First-principles data

Q: What does r2SCAN+rVV10 give for HgInP₂ (P4̄m2) (face: (0 0 1))?
A: The contribution of {001} to the surface area of the equilibrium crystal shape (ECS) is 0.0 %.

Q: What does r²SCAN give for Ca₅Ir₂ICl (I4/mcm) (face: (0 0 1))?
A: The contribution of {001} to the surface area of the equilibrium crystal shape (ECS) is 47 %.

Q: What does r²SCAN give for DyAsTe (P4/nmm) (face: (0 0 1))?
A: The contribution of {001} to the surface area of the equilibrium crystal shape (ECS) is 50 %.

Q: What does r2SCAN+rVV10 give for SrCa3Se2S2 (I4/mmm) (face: (0 0 1))?
A: The contribution of {001} to the surface area of the equilibrium crystal shape (ECS) is 34 %.

Task: estimate the r²SCAN result for Na₂TiTaAl₄ (P4/mmm) (face: (0 0 1)).
Answer: contribution of {001} to the surface area of the equilibrium crystal shape (ECS) 44 %

Q: What does r2SCAN+rVV10 give for Ba₄Nd₄Cd₄HF (I4̄) (face: (0 0 1)) (remark: with most of the surface rearranged)?
A: The contribution of {001} to the surface area of the equilibrium crystal shape (ECS) is 37 %.

Task: estimate the r2SCAN+rVV10 result for BaAg₂SiSe₄ (I4̄2m) (face: (0 0 1)).
Answer: contribution of {001} to the surface area of the equilibrium crystal shape (ECS) 23 %

Task: estimate the r²SCAN result for Na₂CaOs₄P₄ (I4/mmm) (face: (0 0 1)).
Answer: contribution of {001} to the surface area of the equilibrium crystal shape (ECS) 65 %

Q: What does r²SCAN give for Li2SrRuSi (Cmcm)?
A: The contribution of {001} to the surface area of the equilibrium crystal shape (ECS) is 6 %.

Q: What does r2SCAN+rVV10 give for Zn4PNCl2 (I-42m) (face: (0 0 1)) (remark: with most of the surface rearranged)?
A: The contribution of {001} to the surface area of the equilibrium crystal shape (ECS) is 28 %.

Task: estimate the r2SCAN+rVV10 result for KPt₂In₂ (I4/mmm) (face: (0 0 1)) (remark: with most of the surface rearranged).
Answer: contribution of {001} to the surface area of the equilibrium crystal shape (ECS) 27 %

Task: estimate the r²SCAN result for NH₄MgF₃ (I4/mcm) (face: (0 0 1)).
Answer: contribution of {001} to the surface area of the equilibrium crystal shape (ECS) 16 %

Q: What does r²SCAN give for Li₄UO₅ (I4/m) (face: (0 0 1))?
A: The contribution of {001} to the surface area of the equilibrium crystal shape (ECS) is 24 %.

Task: estimate the r²SCAN result for HfTi₄N₄ (I4/m) (face: (0 0 1)).
Answer: contribution of {001} to the surface area of the equilibrium crystal shape (ECS) 34 %

Q: What does r2SCAN+rVV10 give for KPt₄Ga₃ (P4/mmm) (face: (0 0 1)) (remark: with most of the surface rearranged)?
A: The contribution of {001} to the surface area of the equilibrium crystal shape (ECS) is 35 %.

Q: What does r²SCAN give for Ti4TaC4 (I4/m) (face: (0 0 1))?
A: The contribution of {001} to the surface area of the equilibrium crystal shape (ECS) is 34 %.

Q: What does r²SCAN give for PrIrGe (P4/nmm) (face: (0 0 1))?
A: The contribution of {001} to the surface area of the equilibrium crystal shape (ECS) is 47 %.

Q: What does r2SCAN+rVV10 give for AgIn₃As₂Te₂ (P4̄m2)?
A: The contribution of {001} to the surface area of the equilibrium crystal shape (ECS) is 32 %.

Task: estimate the r²SCAN result for PrRuGe (P4/nmm) (face: (0 0 1)).
Answer: contribution of {001} to the surface area of the equilibrium crystal shape (ECS) 49 %

Task: estimate the GGA-PBEsol result for CsBa6TiRu4O18 (P-3m1) (face: (0 0 1)).
Answer: contribution of {001} to the surface area of the equilibrium crystal shape (ECS) 59 %

Task: estimate the r²SCAN result for Na₂CdOsN₄ (I4̄2m) (face: (0 0 1)).
Answer: contribution of {001} to the surface area of the equilibrium crystal shape (ECS) 6 %

Task: estimate the r²SCAN result for Nd₂MgCu₂ (P4/mbm).
Answer: contribution of {001} to the surface area of the equilibrium crystal shape (ECS) 5 %

Q: What does r²SCAN give for NdRuSiH (P4/nmm) (face: (0 0 1))?
A: The contribution of {001} to the surface area of the equilibrium crystal shape (ECS) is 17 %.

Q: What does r2SCAN+rVV10 give for TlInP₂ (I4̄2d) (face: (0 0 1))?
A: The contribution of {001} to the surface area of the equilibrium crystal shape (ECS) is 9 %.

Q: What does r²SCAN give for Mg4UON4 (I4/m) (face: (0 0 1))?
A: The contribution of {001} to the surface area of the equilibrium crystal shape (ECS) is 45 %.

Q: What does r2SCAN+rVV10 give for Hg₂GeSiP₄ (I4̄2m) (face: (0 0 1)) (remark: with most of the surface rearranged)?
A: The contribution of {001} to the surface area of the equilibrium crystal shape (ECS) is 13 %.

Q: What does r²SCAN give for Na2Hf2As2O (I4/mmm) (face: (0 0 1))?
A: The contribution of {001} to the surface area of the equilibrium crystal shape (ECS) is 59 %.

Q: What does r2SCAN+rVV10 give for NaHg₂GaTe₄ (I4̄2m) (face: (0 0 1)) (remark: with most of the surface rearranged)?
A: The contribution of {001} to the surface area of the equilibrium crystal shape (ECS) is 30 %.